First-principles data

Calculations on ScHfN2 in #166 with DFT (PBEsol) yield a mean surface energy of the equilibrium shape of 1.56 J/m², a share of the equilibrium shape on its main form of face of 100 %, a flatness of the equilibrium shape of 1, an elongation of the equilibrium shape of 1, a sphericity of the equilibrium shape of 0.81 and a formation energy of a 5 nm particle of -1.893 eV per atom.

Calculations on Si2Te in #59 with optB86b-vdW yield a mean surface energy of the equilibrium shape of 0.50 J/m², a share of the equilibrium shape on its main form of face of 50 %, a flatness of the equilibrium shape of 2.233, an elongation of the equilibrium shape of 1.44, a sphericity of the equilibrium shape of 0.78 and a formation energy of a 5 nm particle of 0.209 eV per atom.

With r²SCAN+rVV10, we obtain for Ti5Pd in #123 a mean surface energy of the equilibrium shape of 2.074 J/m², a share of the equilibrium shape on its main form of face of 24 %, a flatness of the equilibrium shape of 1.02, an elongation of the equilibrium shape of 1, a sphericity of the equilibrium shape of 0.95 and a formation energy of a 5 nm particle of 0.097 eV per atom.

Calculations on Ti2GeO6 in P-31m with r²SCAN+U+rVV10 yield a mean surface energy of the equilibrium shape of 0.93 J/m², a share of the equilibrium shape on its main form of face of 62 %, a flatness of the equilibrium shape of 1.8, an elongation of the equilibrium shape of 1, a sphericity of the equilibrium shape of 0.90 and a formation energy of a 5 nm particle of -2.645 eV per atom.

With r2SCAN meta-GGA, we obtain for ScTaN2 in #123 a mean surface energy of the equilibrium shape of 1.466 J/m², a share of the equilibrium shape on its main form of face of 69 %, a flatness of the equilibrium shape of 1, an elongation of the equilibrium shape of 1.13 and a formation energy of a 5 nm particle of -1.526 eV per atom.

Calculations on Pt2B in #58 with r2SCAN meta-GGA yield a mean surface energy of the equilibrium shape of 1.623 J/m², a share of the equilibrium shape on its main form of face of 30 %, a flatness of the equilibrium shape of 1.03, an elongation of the equilibrium shape of 1.01, a sphericity of the equilibrium shape of 0.95 and a formation energy of a 5 nm particle of -0.118 eV per atom.

With r2SCAN meta-GGA, we obtain for tetragonal germanium oxide a mean surface energy of the equilibrium shape of 1.40 J/m², a share of the equilibrium shape on its main form of face of 27 %, a flatness of the equilibrium shape of 1, an elongation of the equilibrium shape of 1.6, a sphericity of the equilibrium shape of 0.93 and a formation energy of a 5 nm particle of -1.713 eV per atom.

With r²SCAN+rVV10, we obtain for CuMg2InSe4 in I-42m a mean surface energy of the equilibrium shape of 0.61 J/m², a share of the equilibrium shape on its main form of face of 55 %, a flatness of the equilibrium shape of 1, an elongation of the equilibrium shape of 1.08, a sphericity of the equilibrium shape of 0.922 and a formation energy of a 5 nm particle of -0.850 eV per atom.

Calculations on ZnBeTe2 in #122 with r²SCAN+rVV10 yield a mean surface energy of the equilibrium shape of 0.50 J/m², a share of the equilibrium shape on its main form of face of 66 %, a flatness of the equilibrium shape of 1, an elongation of the equilibrium shape of 1, a sphericity of the equilibrium shape of 0.905 and a formation energy of a 5 nm particle of -0.387 eV per atom.

Calculations on YZr2N3 in I4/mmm with DFT (PBEsol) yield a mean surface energy of the equilibrium shape of 1.365 J/m², a flatness of the equilibrium shape of 1, an elongation of the equilibrium shape of 1.01, a sphericity of the equilibrium shape of 0.81 and a formation energy of a 5 nm particle of -1.729 eV per atom.

Calculations on monoclinic HfO2 in P21/c with r2SCAN meta-GGA yield a mean surface energy of the equilibrium shape of 1.40 J/m², a share of the equilibrium shape on its main form of face of 48 %, a flatness of the equilibrium shape of 1.12, an elongation of the equilibrium shape of 1.05, a sphericity of the equilibrium shape of 0.893 and a formation energy of a 5 nm particle of -3.666 eV per atom.

With r²SCAN+rVV10, we obtain for Sc2RhGa in #225 a mean surface energy of the equilibrium shape of 1.573 J/m², a flatness of the equilibrium shape of 1, an elongation of the equilibrium shape of 1, a sphericity of the equilibrium shape of 0.95 and a formation energy of a 5 nm particle of -0.600 eV per atom.